Relaxed structures from a DFT study of a Si vacancy near the interface of HfO2/SiO2 on Si0.75Ge0.25(001) strained to Si

They can include metastable forms and reference structures, such as a clean host or a free molecule. Learned potentials proposed many of the starting structures, and made any amorphous part.

A periodic cell (Ge44H8Hf66O260Si199, charge +1, net moment 1 μB), relaxed in HSE06:
577
Lattice="10.8885 10.8885 0 -10.8885 10.8885 0 1.0626 -0.3853 38.1647" pbc="T T T"
O -7.996 8.69 0.117
O -8.069 13.692 0.124
O 2.827 13.695 0.117
O -2.599 8.167 0.172
Si -1.402 9.265 0.208
Si -6.835 14.752 0.23
Si 4.027 14.794 0.232
O -2.563 19.023 0.168
Si -1.439 20.196 0.217
Si 1.995 7.04 0.288
Si 4.065 9.375 0.282
Si 1.602 12.65 0.337
Si 1.586 1.795 0.406
Si -3.712 7.017 0.403
Si -3.676 17.871 0.408
Si 2.054 18.184 0.367
Si -1.822 3.579 0.488
Si -3.348 12.7 0.458
Si 7.445 12.691 0.505
Si -1.705 14.465 0.481
Si -6.805 9.69 0.642
Si 0.246 8.12 1.502
Ge 2.827 10.943 1.536
Si -5.142 13.701 1.548
Si 0.228 19.117 1.548
Si 3.059 5.488 1.645
Ge 5.579 8.165 1.634
Si -2.34 10.962 1.633
Si 5.636 13.681 1.628
Si 3.061 16.481 1.62
Ge -2.636 5.4 1.742
Ge -5.305 8.206 1.694
Si 8.464 10.948 1.655
Ge -2.562 16.274 1.728
Ge -0.022 2.782 1.772
Ge 0.084 13.661 1.783
Ge -8.05 11.257 2.049
Si -1.073 6.749 2.936
Si 4.275 12.26 2.941
Ge 1.548 4.163 2.97
Si 1.518 9.512 2.96
Ge -3.832 9.628 2.956
Ge 6.983 9.605 2.984
Ge 1.562 15.152 2.986
Si -1.079 17.697 2.968
Si 4.325 6.782 3.107
Si -9.42 9.572 3.094
Si -3.961 14.967 3.124
Si -1.16 1.283 3.192
Si -4.006 4.093 3.151
Si -6.563 6.813 3.15
Si -1.099 12.186 3.181
Ge -7.996 13.281 4.098
Ge 2.918 13.638 4.343
Ge -2.541 19.006 4.349
Si -2.58 2.703 4.433
Si 0.192 5.458 4.442
Ge -2.458 8.124 4.38
Si -8.016 8.186 4.404
Si 2.9 8.181 4.36
Si 5.578 10.922 4.382
Si -2.53 13.599 4.417
Si 0.185 16.403 4.44
Si -5.261 5.465 4.541
Si 0.271 10.833 4.468
Si -5.274 16.296 4.492
Si -5.137 10.775 4.554
Si 0.142 21.697 4.553
Si -6.662 14.785 5.605
Si 1.56 6.816 5.73
Si -1.181 4.07 5.78
Si -3.859 6.814 5.834
Si 6.991 6.776 5.817
Si -6.655 9.512 5.815
Si -1.122 9.499 5.77
Si 4.259 9.529 5.766
Si 9.646 9.464 5.816
Si -9.347 12.199 5.794
Si 6.941 12.242 5.758
Si -3.892 12.284 5.78
Si 1.584 12.257 5.795
Si -1.162 14.981 5.779
Si 4.237 14.981 5.797
Si 1.539 17.726 5.783
Ge 2.895 5.344 7.045
Ge -2.523 10.836 7.144
Ge -5.315 13.58 7.144
Si 0.188 2.708 7.151
Si -2.494 5.449 7.181
Ge 0.19 8.108 7.174
Si -5.234 8.162 7.193
Si 5.623 8.158 7.153
Si -7.967 10.914 7.191
Si 2.948 10.919 7.161
Ge 8.293 10.865 7.157
Si 0.196 13.609 7.153
Ge 5.586 13.591 7.154
Si -2.506 16.338 7.169
Ge 2.878 16.346 7.174
Ge 0.143 19.015 7.189
Si -1.177 1.335 8.51
Ge -3.911 4.099 8.546
Si 1.524 4.072 8.526
Si 4.287 6.729 8.469
Ge 1.557 9.551 8.537
Si -1.164 12.248 8.518
Ge -3.92 14.99 8.533
Si -6.597 6.789 8.552
Si -1.178 6.777 8.596
Ge -9.355 9.54 8.56
Si -3.899 9.517 8.572
Si 6.958 9.499 8.57
Si -6.621 12.232 8.593
Si 4.27 12.238 8.59
Si 1.518 14.971 8.558
Si -1.197 17.659 8.607
Si 2.921 2.772 9.898
Si 0.195 5.419 9.938
Si 5.597 5.444 9.932
Ge 2.948 8.11 9.907
Si -2.542 8.157 9.945
Si 8.328 8.16 9.944
Si -5.221 10.895 9.942
Si 0.124 10.864 9.903
Si 5.656 10.886 9.94
Si 11.004 10.873 9.915
Ge -2.558 13.56 9.941
Ge 8.343 13.558 9.944
Si 2.923 13.658 9.903
Ge -7.947 8.149 9.962
Si 0.179 16.31 9.955
Si 5.612 16.335 9.951
Si 1.527 1.373 11.126
Si 1.526 12.258 11.123
Si -1.201 4.086 11.273
Si 4.282 4.091 11.35
Si -3.926 6.809 11.281
Si 1.543 6.78 11.313
Si 6.95 6.805 11.273
Si -6.535 9.532 11.289
Si -1.214 9.525 11.347
Si 4.344 9.506 11.264
Si 9.666 9.521 11.348
Si -1.215 14.974 11.28
Si 1.537 17.669 11.329
Si -3.909 12.209 11.399
Si 6.979 12.202 11.391
Si 4.283 14.979 11.356
Ge 0.151 2.635 12.543
Ge 2.926 10.947 12.485
Ge -7.955 10.972 12.501
Ge 0.144 13.517 12.539
Ge -2.577 5.449 12.68
Si 2.957 5.515 12.698
Si 0.187 8.154 12.668
Ge 5.66 8.163 12.745
Ge -2.591 16.339 12.68
Si 2.956 16.402 12.704
Si 0.181 19.048 12.675
Ge -5.22 8.167 12.751
Si -2.573 10.84 12.798
Si 8.314 10.84 12.798
Si -5.253 13.601 12.758
Si 5.639 13.595 12.754
Ge 1.545 4.056 13.877
Si -9.268 9.571 13.866
Si 1.616 9.564 13.867
Ge 1.54 14.939 13.873
Si 4.257 12.187 14.046
Si -1.17 6.826 14.059
Si -6.626 12.2 14.064
Si -1.143 12.18 14.06
Si 9.748 12.181 14.058
Si 6.96 14.967 14.148
Si -1.177 17.714 14.059
Si 4.212 6.892 14.184
Si -3.933 14.971 14.152
Si 4.215 17.782 14.184
Ge -3.871 9.498 14.347
Ge 7.012 9.496 14.342
Si 2.619 2.483 15.228
Si 0.001 5.19 15.216
Si 2.616 13.363 15.218
Si -0.005 16.077 15.211
Si 0.529 0.156 15.292
Si -2.203 2.945 15.309
Si -7.652 8.755 15.342
Si 3.233 8.751 15.343
Si 0.524 11.038 15.292
Si -2.207 13.833 15.309
Si -5.064 5.738 15.444
Si 5.82 5.738 15.449
Si -5.853 10.403 15.382
Si 5.031 10.4 15.377
Si -2.648 7.805 15.626
Si 8.235 7.804 15.626
O 1.542 1.361 15.719
O 1.541 12.242 15.716
O -1.101 4.082 15.766
O -1.106 14.969 15.765
O -3.835 6.722 15.872
O 7.047 6.724 15.877
H 0.76 5.799 16.326
H 0.757 16.688 16.318
O 3.044 3.279 16.572
O -2.74 13.068 16.647
O 8.153 13.069 16.648
O 3.046 14.158 16.562
O 0.289 10.225 16.697
O 0.292 21.118 16.696
O 2.462 8.639 16.815
H -5.611 10.832 16.789
H 5.273 10.838 16.781
O 2.464 19.529 16.813
O 5.107 5.384 16.867
O 5.111 16.274 16.863
O -1.998 8.046 17.115
O -1.999 18.935 17.113
Si 1.266 9.35 17.675
Si 1.267 20.241 17.673
O -4.423 14.421 18.046
O 6.469 14.425 18.042
Si 2.579 3.364 18.118
Si 2.579 14.249 18.108
O 1.061 3.97 18.228
O -0.855 5.898 18.161
Si -3.037 13.591 18.15
Si 7.852 13.592 18.151
O 1.061 14.857 18.219
O -0.853 16.786 18.159
Si 5.306 4.631 18.275
Si 5.306 15.52 18.271
Si -1.107 7.484 18.361
O 0.322 8.236 18.366
Si -1.106 18.372 18.357
O 0.323 19.126 18.361
O -1.669 3.459 18.624
O -1.669 14.348 18.621
O -8.231 12.777 18.738
O 2.657 12.775 18.732
O 3.818 4.196 18.78
Si -0.394 4.475 18.805
O -8.938 10.254 18.826
O 1.948 10.253 18.827
O 3.817 15.083 18.769
Si -0.392 15.362 18.8
O -3.432 12.375 19.11
O 7.452 12.38 19.113
O -4.958 5.555 19.445
O 5.937 5.555 19.445
Si -8.841 11.631 19.68
Si 2.048 11.632 19.677
O -1.877 7.736 19.789
O -1.876 18.624 19.786
O 0.545 1.248 20.047
O 0.546 12.14 20.044
O -4.234 10.069 20.13
O 6.652 10.069 20.13
O -0.184 4.705 20.375
Si -3.369 11.428 20.405
Si 7.517 11.429 20.405
O -0.179 15.589 20.371
O -1.777 11.139 20.608
O 9.109 11.137 20.603
Si -4.52 5.181 20.962
O -7.977 11.456 21.025
O 2.912 11.46 21.022
Si -4.514 16.07 20.963
Si -0.516 1.02 21.216
O -3.079 4.528 21.24
Si -0.512 11.911 21.216
O -3.073 15.416 21.241
Si -1.7 7.979 21.386
Si -1.696 18.869 21.382
Hf -4.902 8.792 21.456
Hf 5.99 8.792 21.457
O -5.621 15.049 21.596
O 5.266 15.046 21.598
O -4.525 6.654 21.66
O 6.37 6.655 21.658
O 3.238 5.76 21.831
O -0.54 8.939 21.773
O -3.834 12.098 21.788
O 7.055 12.096 21.791
O 3.24 16.647 21.837
O -0.532 19.825 21.764
Hf -1.191 4.454 21.988
O 4.145 8.227 22.035
Hf -1.184 15.345 21.987
O -0.87 2.405 22.055
O -6.744 8.227 22.05
O -0.865 13.295 22.057
O -1.583 6.566 22.23
O -3.048 8.551 22.198
O 7.847 8.553 22.196
O -1.578 17.456 22.227
O 2.844 3.148 22.33
O 1.551 7.707 22.309
O 2.842 14.036 22.333
O 1.55 18.59 22.317
Si 3.877 4.37 22.355
Si 3.877 15.256 22.361
O 0.135 0.271 22.497
Si 3.01 7.191 22.53
O 0.144 11.163 22.496
Si 3.009 18.075 22.54
O -5.484 10.257 22.734
O 5.407 10.256 22.736
Hf -7.762 11.923 22.935
Hf 3.126 11.925 22.932
O 0.377 4.803 23.306
Hf 0.693 9.235 23.288
O 0.38 15.69 23.311
Hf 0.69 20.121 23.291
O -8.304 9.958 23.445
O 2.589 9.96 23.443
Hf -3.325 6.631 23.486
Hf -3.318 17.523 23.484
Hf -4.319 11.737 23.679
Hf 6.57 11.736 23.682
O -6.006 12.826 23.729
O 4.881 12.824 23.731
O 1.573 1.819 23.875
O 1.578 12.708 23.883
O 3.832 4.601 24.009
O -4.431 5.007 23.991
O 3.832 15.485 24.016
O -4.426 15.898 23.985
Hf -0.462 1.542 24.111
O -2.046 4.863 24.105
Hf -0.458 12.433 24.112
O -2.042 15.753 24.105
O 3.343 7.213 24.202
O -5.018 7.605 24.209
O 5.873 7.608 24.201
O -2.49 12.872 24.161
O 8.396 12.872 24.162
O 3.341 18.097 24.212
Hf 1.833 3.83 24.331
Hf -6.452 9.193 24.285
Hf 4.437 9.195 24.286
Hf 1.833 14.718 24.341
O 0.564 7.83 24.819
O 0.566 18.717 24.824
Hf -0.472 6.033 24.883
O -2.17 7.438 24.939
O -0.251 10.615 24.897
O 10.633 10.612 24.897
Hf -0.47 16.921 24.89
O -2.168 18.327 24.941
O -4.676 10.156 25.049
Hf 5.034 5.919 25.148
O 6.212 10.156 25.054
O -7.185 11.223 25.222
O 3.705 11.221 25.228
Hf -3.397 14.497 25.173
Hf 7.489 14.495 25.178
Hf 5.03 16.806 25.158
O 0.108 3.066 25.417
O 0.111 13.952 25.424
O 1.368 5.485 25.609
O 1.368 16.373 25.618
O -4.323 12.567 25.683
O 6.564 12.567 25.686
Hf -6.36 13.082 25.86
Hf 4.527 13.079 25.864
O 2.704 3.008 26.048
O 2.705 13.899 26.061
O -5.311 14.898 26.092
O 5.576 14.897 26.101
Hf 2.148 7.317 26.166
O -7.189 8.776 26.185
O 3.702 8.774 26.184
Hf 2.148 18.205 26.176
O -4.197 6.27 26.491
O 6.691 6.273 26.489
O 3.746 6.027 26.666
O -2.282 9.77 26.677
O 8.604 9.765 26.681
O 3.747 16.917 26.682
O -1.105 5.998 26.762
O -1.106 16.89 26.768
Hf -2.591 7.582 26.936
Hf 8.298 7.58 26.941
Hf -0.363 10.43 26.948
Hf 10.522 10.429 26.95
Hf 6.823 10.644 26.913
Hf -4.063 10.65 26.905
O 1.449 0.776 27.017
O 1.277 9.122 27.031
O 1.455 11.664 27.027
O 1.273 20.011 27.034
O -2.91 3.754 27.072
Hf -7.876 10.475 27.064
Hf 3.016 10.471 27.069
O -2.909 14.645 27.068
O -0.966 1.458 27.201
O -0.959 12.346 27.208
Hf 0.93 2.713 27.316
Hf 0.939 13.604 27.328
O -6.206 11.794 27.503
O 4.681 11.795 27.51
O -4.386 8.827 27.709
O 6.5 8.826 27.723
Hf -4.384 4.92 28.059
Hf -4.381 15.812 28.056
O 1.93 6.896 28.222
O -0.915 7.935 28.175
O 1.933 17.792 28.235
O -0.917 18.822 28.186
O -3.632 12.034 28.335
O 7.252 12.029 28.341
O -0.509 3.915 28.366
O -0.506 14.806 28.363
O 2.238 3.783 28.477
Hf -2.019 13.391 28.534
Hf 8.866 13.385 28.537
O 2.236 14.687 28.496
Hf 3.375 5.468 28.647
O -5.983 14.577 28.632
O 4.901 14.578 28.645
O -2.863 6.172 28.705
Hf 3.374 16.367 28.672
O -2.865 17.062 28.707
Hf -0.932 5.862 28.898
Hf -0.932 16.751 28.909
O -5.67 6.405 29.009
O 5.212 6.402 29.005
O -8.127 9.725 29.028
O 2.773 9.711 29.029
O -0.264 10.328 29.031
O 10.615 10.331 29.031
Hf 0.833 8.51 29.131
Hf 0.826 19.404 29.139
Hf -5.294 12.774 29.357
Hf 5.586 12.771 29.361
O 0.914 1.871 29.523
Hf -5.112 8.342 29.536
O 0.928 12.765 29.53
Hf 5.768 8.337 29.552
O -3.591 14.357 29.569
O 7.293 14.354 29.569
O -5.484 10.494 29.799
O 5.396 10.485 29.809
O -7.16 12.404 30.058
O 3.727 12.4 30.072
O 0.169 6.941 30.273
O 0.173 17.831 30.283
Hf 2.35 2.974 30.361
O -1.621 12.761 30.425
O 9.256 12.753 30.428
Hf 2.36 13.871 30.378
O 2.882 5.111 30.53
O -3.5 8.222 30.522
O 7.382 8.22 30.534
O 2.898 16.004 30.563
Hf -7.283 10.381 30.667
Hf 3.601 10.364 30.681
Hf 0.01 11.376 30.736
Hf 10.886 11.378 30.744
O -1.345 4.631 30.945
O -1.334 15.54 30.923
O -6.474 8.491 31.031
O 0.921 9.357 31.04
O 0.9 20.253 31.047
O 4.415 8.483 31.061
O -5.025 13.374 31.406
O 5.854 13.382 31.408
Hf -2.953 14.128 31.553
Hf 7.926 14.127 31.551
O 1.937 0.865 31.769
O 1.073 3.687 31.835
O 1.952 11.733 31.771
O 1.075 14.578 31.848
Si -3.166 8.415 32.086
Si 7.721 8.417 32.097
Si -0.294 15.389 32.137
O 3.526 3.398 32.21
Si -0.298 4.485 32.153
O -3.815 4.922 32.242
O 3.514 14.284 32.244
O -3.807 15.809 32.244
Hf 0.28 7.862 32.292
Hf 0.281 18.756 32.303
O 2.406 7.214 32.423
O -1.709 7.857 32.358
O -1.001 10.979 32.428
O 9.883 10.994 32.447
O 2.411 18.106 32.419
O -1.708 18.747 32.364
O -3.421 9.958 32.466
O 7.47 9.961 32.476
Hf 2.524 5.188 32.608
Si -6.054 13.488 32.669
Si 4.835 13.49 32.679
Hf 2.53 16.087 32.655
O 0.359 5.813 32.78
O -7.668 9.853 32.823
O -3.058 12.599 32.798
O 7.822 12.607 32.807
O 0.366 16.701 32.798
O -4.372 7.594 32.9
O 6.519 7.595 32.916
O 3.228 9.841 32.869
O 4.747 5.955 33.105
Hf -6.804 7.974 33.076
Hf 4.066 7.953 33.121
Si -2.468 11.134 33.071
Si 8.413 11.143 33.088
Si -8.147 11.366 33.148
O -6.642 12.019 33.051
O 4.257 12.016 33.06
O 4.741 16.853 33.113
Si -4.5 5.946 33.246
Si 6.394 5.946 33.247
Si 2.754 11.362 33.156
O -1.108 14.479 33.242
O -1.077 3.573 33.279
O -5.458 14.191 34.015
O 5.436 14.209 34.015
O 0.313 8.705 34.095
O 0.311 19.602 34.104
O 1.934 0.757 34.484
O 1.931 11.669 34.474
O 2.448 5.184 34.573
O 2.505 16.189 34.632
O -3.683 5.846 34.656
O -2.608 10.94 34.694
O 8.253 10.949 34.711
O -3.678 16.737 34.658
Si -0.883 3.41 34.931
Si -0.892 14.318 34.892
O 3.454 18.635 34.949
O 3.433 7.595 34.982
O 0.64 13.781 35.233
O 0.636 2.845 35.303
O -1.605 7.444 35.416
O -2.067 13.373 35.432
O -1.594 18.338 35.424
O 3.501 2.496 35.519
O -1.258 4.883 35.477
Si -0.112 8.119 35.522
O 3.489 13.432 35.502
O 8.813 13.364 35.459
Si -5.767 13.654 35.533
Si 5.113 13.688 35.537
O -1.245 15.785 35.453
Si -0.112 19.037 35.541
Si 1.976 1.908 35.632
Si -2.393 6.049 35.625
Si 2.456 6.432 35.59
Si 1.964 12.843 35.595
Si -2.384 16.943 35.623
Si 2.518 17.474 35.609
Si -3.059 12.111 35.702
Si 7.801 12.118 35.723
O -4.668 12.442 35.666
O 6.195 12.464 35.674
O 0.955 6.968 35.891
O 0.993 17.926 35.935
O -0.065 9.184 36.784
O -5.44 14.642 36.794
O 5.436 14.679 36.796
O -0.101 20.117 36.791
O 1.919 1.197 37.097
O 2.854 5.846 37.062
O -3.038 6.011 37.119
O 1.87 12.151 37.057
O -3.015 16.879 37.118
O 3.048 17.057 37.091
H 5.779 9.553 37.236
O -2.733 11.634 37.203
O 8.081 11.642 37.234
H -0.117 14.535 37.347
H -0.219 3.63 37.356
H -5.171 10.012 37.632
O 4.005 7.898 37.992
